{"formula": "Nb2W", "sg": "P-3m1", "xc": "PBEsol+DMFT", "calculated bandgap [eV]": 0.0}
{"formula": "Ge₃Si", "sg": "P3m1", "xc": "HSE06", "calculated bandgap [eV]": 0.7}
{"formula": "CdRuNiPb", "sg": "F4̄3m", "xc": "PBEsol", "calculated bandgap [eV]": 0.0}
{"formula": "Ca₂Co₄Si₂GeSb", "sg": "Amm2", "xc": "HISS", "calculated bandgap [eV]": 0.0}
{"formula": "CdO", "sg": "P6₃/m", "xc": "HSE06", "calculated bandgap [eV]": 1.5, "experiment": "CdO (Fm-3m): optical gap = 2.5 eV (direct)"}
{"formula": "CdCl₂", "sg": "R3̄m", "xc": "HSE06+D3(BJ)", "calculated bandgap [eV]": 5.0, "experiment": "CdCl2 (phase not stated): band gap = 6.7 eV (35 K, approximate, onset of interband transition above exciton peak, reflectance)"}
{"formula": "YTiAl", "sg": "P4/nmm", "case": "constrained to the YHfAl lattice", "xc": "HSE06", "calculated bandgap [eV]": 0.0}
{"formula": "Cd₃FeCu₂O₆", "sg": "C2/m", "xc": "HSE12s", "remark": "doubtful", "calculated bandgap [eV]": 0.3}